DFT results

HSE06 gives a near-interface Si vacancy in SiO2/Si0.75Ge0.25(110) with the Si0.75Ge0.25 strained to match Si (8.7 Å from interface 1 on the Si0.75Ge0.25 side, at a site with 3 Ge and 1 Si nearest neighbours) (remark: one site in one model; one charge is only metastable; not converged with the cell's size; this method missed its lab check) a +2/+1 trap level above the Si0.75Ge0.25 valence band edge of -0.30 eV, a conduction band minimum of Si0.75Ge0.25 minus the (+2/+1) charge transition level of 1.19 eV, a (+2/+1) charge transition level above the a-SiO2 VBM of 3.53 eV, a (+2/+1) charge transition level below the CBM of amorphous SiO2 of 3.94 eV, a +1/0 trap level above the Si0.75Ge0.25 valence band edge of -0.20 eV and a conduction band minimum of Si0.75Ge0.25 minus the (+1/0) charge transition level of 1.09 eV.